Calculated properties

Task: estimate the B3LYP-D4/C-PCM result for the third transition state in the aqueous cleavage of the B-O bond of B(OH)2-OSi(OH)3 (a cluster model of borosilicate glass) by water (4 further explicit waters, in pure water, associative path; at this point: B-O breaks and 2 H transfers).
Answer: B-O distance (bond to the leaving group) 1.608 Å and magnitude of the imaginary frequency 582 cm-1

Task: estimate the B3LYP-D4/C-PCM result for the second transition state in the aqueous cleavage of the B-O bond of B(OH)2-OSi(OH)3 (a cluster model of borosilicate glass) by water (6 further explicit waters, in pure water, associative path; at this point: H transfer).
Answer: B-O distance (bond to the leaving group) 1.463 Å and magnitude of the imaginary frequency 511 cm-1